| compound | space group | case | theory | net magnetic moment μ [μB per atom] |
|---|---|---|---|---|
| AlCu3Ti | R3m | ordered R3m structure with 57% unlike-atom pairs | BEEF-vdW | 0.06 |